Simulation summary

DFT-r2SCAN run on cubic CuNi2Te4 (space group Fd-3m) finished: formation energy = -0.2 eV per atom